## hydroxylated m-HfO2(001) with 7.6 bridging OH/nm², band of the bend of OH bonded to two Hf (the highest in wavenumber of 3 such; 3 modes per cell) at the reacting site before the step O-H* + HfCl4 → O-HfCl3* + HCl, computational cell 1.1 nm² in area
r²SCAN+rVV10 results
remark: such values missed their lab check in r2SCAN+rVV10
harmonic wavenumber (intensity-weighted mean): 1107 cm-1
harmonic wavenumber with D in place of H: 802 cm-1

## α-cristobalite SiO2(101) with a single-silanol density of 4.9 nm⁻², band of the antisymmetric Si-H stretch of SiH3 bonded to O (one mode per cell) at the reacting site after the step Hf-O-H* + SiH3(NiPr2) → Hf-O-SiH3* + HNiPr2 (earlier: HfCl4 binds at O-H and loses Cl as HCl, then H2O replaces the grafted group's Cl with OH, releasing HCl (three times)), computational cell 1.6 nm² in area
DFT (PBEsol) results
remark: such values missed their lab check in r2SCAN+rVV10; the product may have lower forms
harmonic wavenumber: 2141 cm-1

## hydroxylated α-Al2O3(0001), with 15.3 bridging OH per nm², band of the O-H stretch of hydrogen-bonded OH bonded to two Al (the 3rd highest in wavenumber of 4 such; one mode per cell) at the reacting site before the step O-H* + O-MoF5* → (O)2MoF4* + HF (earlier: MoF6 binds at O-H and loses F as HF), 1.4 nm² cell
r²SCAN+rVV10 results
remark: such values missed their lab check in r2SCAN+rVV10
harmonic wavenumber: 3671 cm-1
harmonic wavenumber with D in place of H: 2675 cm-1

## (001) face of silicon (2×1 structure, rest of the surface covered with H), band of the Ge-H stretch of GeH bonded to Ge and two Si (one mode per cell) at the reacting site after the step SiH4(g) → SiH3* + H* (at the two atoms of one dimer (bare Ge and bare Ge)), computational cell 2.4 nm² in area
DFT (PBEsol) results
remark: the product may have lower forms
harmonic wavenumber: 2007 cm-1